First-principles data

crystal; symmetry; case; method; remark; result
Ca3Hg2; P4/mbm, No. 127; cell and coordinates from the r²SCAN meta-GGA; r²SCAN+SOC; -; "resistivity–mean free path product for transport along a, constant-λ approximation 23.4 ×10⁻¹⁶ Ω m²; resistivity–mean free path product for transport along c, constant-λ approximation 18.3 ×10⁻¹⁶ Ω m²; ρ·λ (constant-MFP model, with ρ taken as 3/Tr σ) 21.4 ×10⁻¹⁶ Ω m²"
zirconium oxide (ZrO2); P42/nmc, No. 137; Si interstitial (Si_i), μi = μi(pure element) for every species; HSE06; "a lower state may be missing; not checked against measurements"; "E_form (EF at midgap) -1.50 eV; favored charge state for the Fermi level at the gap center 4 e; formation energy in the +4 charge state with the Fermi level at the valence band maximum -12.98 eV"
dissociation of adsorbed Ta(CH3)Cl2 into Ta(CH3)Cl* and Cl* on Al-terminated Al3Ta(110); -; -; rev-vdW-DF2; this method puts whole depositions too far uphill; ΔE_rxn (species adsorbed separately) 0.23 eV
wolfram (W); -; substitutional Mo (Mo_W); GGA-PBEsol; this method missed its lab check; "defect relaxation volume -0.3 Å³; slope of the defect formation energy versus biaxial strain in the (110) plane (tensile positive) 8 meV/%; strain derivative of the defect formation energy under uniaxial tension along [100] 3 meV/%"
α-quartz silicon(IV) oxide; P3221, No. 154; Hf-C pair (Hf_Si–C_Si), charge 0, C1 symmetry, local vibrational mode: the 2nd highest of 5, in a phonon gap; HSE06 at r²SCAN's lattice; "its lab check passed, but had no case like this; the structure may be metastable in r2SCAN"; ω_harm 1057 cm⁻¹
reaction Ir(MeCp)(cod)* + O* → Ir(cyclo[C(CH2)CHCHCHCH])(cod)* + OH* on Ir(111); -; cod: 1,5-cyclooctadiene; harmonic transition-state theory on rev-vdW-DF2; this method missed its lab check on barriers; "log₁₀(k1/s⁻¹), forward step, per site with θ = 1 for each adsorbed reactant, T = 200 °C 1.6; log₁₀(k1/s⁻¹), forward step, per site with θ = 1 for each adsorbed reactant, T = 300 °C 3.5; log₁₀(k1/s⁻¹), forward step, per site with θ = 1 for each adsorbed reactant, T = 400 °C 4.8; log₁₀(k_−1/s⁻¹), reverse step, per site with θ = 1 for each reacting adsorbate, T = 300 °C -17.1"
clean AlN(10-10); -; "Si atom (in C3H9Si; bonded to 3 C, and to N of the surface) of reacted SiMe3Cl (split into C3H9Si (on Al and N) and Cl (on Al)), areal coverage of 1.08 per square nanometer"; HSE06 ΔSCF on r²SCAN+rVV10 geometries; "its lab check passed, but had no case like this; other products may be lower"; EB(Si 2p3/2) (adsorbate-free surface E_vac = 0, calibrated to one experimental line) 105.83 eV
Si2Cl6 adsorbed at the bare (010) face of β-Ga2O3; -; coverage 0.73 per nm², reacted: split into Si2Cl4 (on O) and 2 × Cl (on Ga), 2 Si-Cl bonds opened; r²SCAN+rVV10; "not checked against measurements; the surface is metastable, as it has a lower form; other products may be lower"; reactive chemisorption energy, gas-phase reference (negative = exothermic) -5.37 eV
elemental silicon (Si); -; C-Ge pair (C_i–Ge_Si), charge +1, spin 1/2, about Cs symmetry, nucleus: Si with 4 Si at 2.34 to 2.36 Å, 3.31 Å from the atom with the most spin, mean of 2 alike; HSE06; sensitive to the k-mesh; "N↑ − N↓ in the atom's Voronoi cell 0.036 electrons; integrated s spin density inside the atomic PAW sphere 0.003 electrons; l = 1 component of the spin population in the atom's PAW sphere 0.015 electrons; d-orbital spin population in the atom's PAW sphere 0.001 electrons"
aqueous cleavage of the Si-C bond of SiF-CH2 at a corner of the cage Si4(CH2)6, whose other corners bear H (a cluster model of SiC) by HF2⁻; -; associative attack at 1 molar etchant, with 3 more water molecules included explicitly; ωB97M-V/SMD//B3LYP-D4; this method missed its lab check; "ΔG‡ at 25 °C (maximum rise in G from the reactants or any prior minimum) 159.0 kJ/mol; common logarithm of the transition-state theory (TST) rate per bond per second in 1 molar etchant at 25 °C -15.1; Eyring log(k2/M⁻¹ s⁻¹) per bond at 25 °C and infinite dilution -15.1"
bare Co(0001); -; "reaction CoCp2 → Co(C5H5)* + C5H5* (CoCp2 = bis(cyclopentadienyl)cobalt) at a full inhibitor layer of bis(dimethylamino)dimethylsilane (bound by SiMe2(NMe2)2 → SiC6H17N2* + ½ H2; 0.7 per nm²), 1.47 nm² cell"; r²SCAN+rVV10; "not checked against measurements; from a constrained structure, not a true saddle; the inhibitors move aside, over an unknown barrier"; "transition-state energy relative to the separated reactants -0.19 eV; barrier height measured from the adsorbed state 0.82 eV; ETS(inhibited) − ETS(uninhibited), each at its best site 0.99 eV"
Mn at the coincidence interface of Cu(111) with W(110); -; one solute atom per 1.11 nm², matched at 10:8 surface cells, rotated by 5.3°, W strained by -0.3% and -2.3%; RPBE; "the same calculation in r2SCAN missed its lab check; an idealized interface, with no sites tried inside the W; the conductor would break within itself first"; Rice-Wang change in work of separation per solute atom, solute on the W fracture surface (negative if embrittling) 0.18 eV
gas-phase dissociation Zr(allyl)Cl3 → ZrCl3 + allyl; -; -; PBE0-D3(BJ)//ωB97X-D3(BJ); not checked against measurements; bond dissociation energy (BDE) at 0 K 2.68 eV
cristobalite-like germanium(IV) selenide; I-42d, No. 122; B incorporated on the Ge sublattice (B_Ge); r²SCAN+rVV10 with HSE06 band edges + a polaron self-interaction correction; "a charge may not be stable; this method missed its lab check"; "(0/-) level relative to the valence band maximum 0.59 eV; (0/-) level's depth below the conduction band minimum 1.79 eV"
gaseous GeF2Br; -; name: bromodifluorogermyl radical; ωB97M-V without VV10//ωB97X-D3(BJ); -; magnitude of the dipole moment 2.04 D
a-InGaZnO4 (cooling rate 3 K/ps); -; "Zn atom (bonded to 4 O; 3.78 Å from the defect) at interstitial H (charge -1; as H on metal; nearest metals Zn at 1.7 Å, In at 2.0 Å, Ga at 2.4 Å, Zn at 3.0 Å and Ga at 3.1 Å)"; r²SCAN; "such values missed their lab check; a learned potential made the glass; usually not the lowest form at this charge"; "C_Q(⁶⁷Zn) 45.4 MHz; asymmetry parameter of the nuclear quadrupole interaction 0.46"
dissociation of adsorbed CpH into adsorbed Cp and H on N/Ti-terminated TiN(100); -; -; RPBE//rev-vdW-DF2; the reactant is unbound in this method, so this means little; intrinsic activation energy of the surface step, from the adsorbed reactant 0.69 eV
single-layer BN stacked on polar single-layer CuBiP2Se6; -; BN on the polar layer's Cu-free face, √7×√7 on 1×1 cells twisted by 19°, polar layer strained to fit with its dipole pointing away from the interface; HSE06-D3(BJ) on r²SCAN+rVV10 geometries; not checked against measurements; ΔV (vacuum above minus vacuum below) -0.135 V
missing O atom near the interface of amorphous HfO2 with amorphous InGaZn4O7; -; interface 1, depth 1.0 Å into a-HfO2, CN(Hf) = 2, CN(Zn) = 1; HSE06; "one site in one model; one charge is only metastable; a charge may be bound only by the small cell; this method missed its lab check"; "ε(+1/0) − E_VBM, a-InGaZn4O7 2.64 eV; (+1/0) charge transition level below the CBM of amorphous InGaZn4O7 -0.16 eV; ε(+1/0) − E_VBM, a-HfO2 2.37 eV; (+1/0) charge transition level below the CBM of amorphous HfO2 3.19 eV"
LuAuGe; P63mc; r2SCAN structure; HSE06; -; mean Fermi velocity vF 5.30 ×10⁵ m/s
amorphous 1:1:2 indium-gallium-zinc oxide; -; "Zn atom (bonded to 4 O; 2.75 Å from the defect) at an O vacancy (charge +2; the missing O was bonded to 1 In, 1 Ga and 2 Zn; nearest metals Zn at 2.4 Å, In at 2.5 Å, Zn at 2.7 Å, Zn at 2.9 Å and Ga at 3.0 Å)"; LAK on r²SCAN geometries; "such values missed their lab check; a learned potential made the glass; includes a lasting rearrangement of the glass"; C_Q(⁶⁷Zn) 35.6 MHz
reaction N2H4* → 2 NH2* on Ru(0001) precovered with 0.6 cymene per nm²; -; 1.59 nm² cell, cymene: p-cymene; rev-vdW-DF2; "this method missed its lab check on clean surfaces' barriers; any barrier to entering the layer is left out"; apparent activation barrier, referenced to the gas-phase reactant -1.15 eV
H3PO4-induced Si–F bond rupture in SiF3-F in aqueous media; -; associative attack at 1 molar etchant, with 3 more water molecules included explicitly; PBE0-D3(BJ)/SMD//B3LYP-D4; this method missed its lab check; "Gibbs energy change ΔG for forming the prereaction complex from the separated reactants at 25 °C 31.6 kJ/mol; G(TS1) − G(separated reactants) for Si–O bond formation with H transfer at 25 °C 39.3 kJ/mol; G_rel of the 1st intermediate (adduct, T = 25 °C, referenced to separated reactants) -10.7 kJ/mol; ΔG of TS2 vs. separated reactants (Si–O formation, 25 °C) 9.3 kJ/mol; free energy of intermediate 2 (an adduct) with respect to the isolated reactants at 25 °C -12.9 kJ/mol; ΔG(isolated reactants → TS3) at 25 °C with Si-F bond breaking and H transfer in TS3 40.4 kJ/mol"
HfOF2 in amorphous form; -; top Hf atom (originally bonded to 6 F) carrying 3 hfac (the surface has 3 F fewer), surface unit cell of 1.39 nm²; r²SCAN+rVV10; "a state may be metastable; crowded by its periodic images; one site of one small amorphous model"; "Bader net atomic charge (NAC) of Hf 2.90 e; total Bader charge of the ligands -2.15 e; outward relaxation of the Hf atom 0.21 Å; bond length from the Hf atom to its nearest bonded surface atom 2.06 Å; number of bonds still linking the Hf atom to the surface 4"
wurtzite AlN with La on 16.7% of the cation sites; -; (0001) film at +1% biaxial strain, one quasi-random Al40La8N48 cell; r²SCAN+rVV10; not checked against measurements; longitudinal bulk acoustic wave velocity along the c axis, open circuit 8.66 km s⁻¹
YNi2Si2; I4/mmm, No. 139; cell and coordinates from the r²SCAN meta-GGA; r²SCAN+SOC; -; mean Fermi velocity vF 5.41 ×10⁵ m/s
Cu self-diffusion along the Σ9 (111)/(-1-15)[1-10] asymmetric tilt grain boundary in fcc Cu; -; -; r²SCAN; this method missed its lab check; "energy of formation of a Cu vacancy 0.75 eV; formation energy E_f of the Cu self-interstitial defect 1.17 eV"
the gas-phase dissociation SnCl3(OCH2CF3) → SnCl3 + OCH2CF3; -; -; B2GP-PLYP-D3(BJ)//ωB97X-D3(BJ); not checked against measurements; bond dissociation energy (BDE) at 0 K 3.19 eV
free-standing (211) slab of antipolar orthorhombic (Pbca) HfO2 with 5 cation layers; -; indexed to lattice parameters 10.0, 5.2 and 5.0 Å, clean slab with relaxed in-plane lattice vectors, areas of the bulk-truncated slab; r²SCAN on r²SCAN+rVV10 geometries; not checked against measurements; "surface formation energy (mean of both faces) 1.34 J/m²; excess energy over the monoclinic bulk crystal (space group P21/c) 419.8 meV per cation; total energy of the corresponding bulk phase relative to the bulk m-phase (P21/c) 44.1 meV per cation; abs(E_vac(top face) − E_vac(bottom face)) 0.00 eV"
ZnCl2⁻ formation through loss of neutral H2O in DEA to gaseous ZnCl2(OH2); -; -; r²SCAN-D4//ωB97X-D3(BJ); not checked against measurements; 0 K thermochemical threshold energy -0.63 eV
the reaction CH2OH* → HCHO* + H* on Al/Sc-terminated Al3Sc(111); -; -; rev-vdW-DF2; not checked against measurements; ΔE_rxn (species adsorbed separately) -1.14 eV
complex of one oxygen vacancy and 2 fluorine atoms near the a-HfO2/a-In2O3 interface; -; 0.0 Å from interface 1 on the amorphous HfO2 side; r²SCAN; "one site in one model; a lower structure may be missing; includes a wider rearrangement of the stack; not checked against measurements"; "binding energy of 2 F relative to free atoms (positive = bound), with the Fermi level at the valence band maximum of amorphous In2O3 6.87 eV; total detachment energy of 2 F to free atoms, Fermi level at midgap of amorphous In2O3 7.99 eV; energy released on binding 2 free F atoms, for EF = E_CBM of amorphous In2O3 9.12 eV"